Formula, Symmetry, Method, Total magnetic moment per atom [Bohr magnetons per atom]
B₂LaRh₃, No. 191, GGA-PBEsol, 0.0